{"compound": "Sn", "space_group": "Pm-3m", "method": "r2SCAN+SOC", "Fermi-surface average of v_F [10⁵ m/s]": 13.91}
{"compound": "AlGaO3", "space_group": "R3c", "system": "uniaxially strained by +1% along [0001]", "method": "MACE-MPA-0+D3(BJ) (machine-learned potential)", "volume per atom [Å3/atom]": 9}
{"compound": "Al2NP", "space_group": "P3m1", "method": "r2SCAN", "volume per atom [Å3/atom]": 15}
{"compound": "Ge6Si5Ta", "space_group": "C2", "method": "GFN1-xTB (tight binding)", "volume per atom [Å3/atom]": 23}